We ran r²SCAN on Sn3SiO8 (space group Immm, no. 71) (remark: doubtful) and found that its energy of mixing ΔE_mix (reference states: SnO2 and SiO2, both in space group P42/mnm) is 94.96 meV per atom.